optB88-vdW gives Ti3W3Al2C4 [P-3m1, #164] (-2.25% biaxial strain in the (10-10) plane, other dimensions held) an electronic density of states near the Fermi level (within about 0.4 eV) of 0.328 states/eV per atom.
optB88-vdW gives MoReS3Se [Pmm2, #25] an electronic density of states near the Fermi level (within about 0.4 eV) of 0.443 states/eV per atom.
PBE gives W3ReS6Se2 [P3m1, #156] an electronic density of states near the Fermi level (within about 0.4 eV) of 0.222 states/eV per atom.
GFN1-xTB (tight binding) gives Si7C6Ge [Cm] an electronic density of states near the Fermi level (within about 0.4 eV) of 0.119 states/eV per atom.
optB88-vdW predicts that Y-123 (YBa2Cu3O7) (+3% uniaxial strain along [100]) has an electronic density of states near the Fermi level (within about 0.4 eV) of 0.310 states/eV per atom.
PBEsol predicts that Pt2NiAg2Cu7 [Pmmm, #47] (at 4 GPa) (remark: doubtful: the average over energy may be far from the value at the Fermi level itself, and can even change the other way) has an electronic density of states near the Fermi level (within about 0.4 eV) of 0.462 states/eV per atom.
PBE predicts that WMo2N3 [P-6m2, #187] has an electronic density of states near the Fermi level (within about 0.4 eV) of 0.454 states/eV per atom.
PBEsol gives ordered Hf0.125Ti0.875Si0.875Ge0.125 [Pm, #6] (at 4.5 GPa) an electronic density of states near the Fermi level (within about 0.4 eV) of 0.372 states/eV per atom.
r2SCAN gives ordered Nb0.75Ta0.25O2 [C222, #21] (-2% biaxial strain in the (100) plane) (remark: doubtful) an electronic density of states near the Fermi level (within about 0.4 eV) of 0.176 states/eV per atom.
PBE predicts that ordered K0.75Na0.25CuMoN2 [I-4m2, #119] (at 1.5 GPa) has an electronic density of states near the Fermi level (within about 0.4 eV) of 0.555 states/eV per atom.
rev-vdW-DF2 gives Sn3Zr3C4Ge2 [P3m1, #156] an electronic density of states near the Fermi level (within about 0.4 eV) of 0.348 states/eV per atom.
LDA (VWN) gives Nb3TaCo12 [R-3m] an electronic density of states near the Fermi level (within about 0.4 eV) of 1.024 states/eV per atom.
r2SCAN+rVV10 predicts that Ge2SbInTe5 [P3m1, #156] (+2.4% biaxial strain in the (0001) plane) has an electronic density of states near the Fermi level (within about 0.4 eV) of 0.222 states/eV per atom, an E_strained − E_unstrained of 7.122 meV atom⁻¹ and a half-trace of the in-plane stress tensor (compression negative) of 1.658 GPa.
revPBE predicts that ordered HfTa0.5Nb0.5C2 [Imma, #74] (Imma order with 62% unlike pairs) has an electronic density of states near the Fermi level (within about 0.4 eV) of 0.278 states/eV per atom.
LDA predicts that Ta4WTi2C7 [Cm, #8] (-2.4% biaxial strain in the (001) plane) (remark: doubtful: the average over energy may be far from the value at the Fermi level itself, and can even change the other way) has an electronic density of states near the Fermi level (within about 0.4 eV) of 0.316 states/eV per atom.
r2SCAN predicts that NbSn3S2Se6 [P3m1, #156] has an electronic density of states near the Fermi level (within about 0.4 eV) of 0.212 states/eV per atom.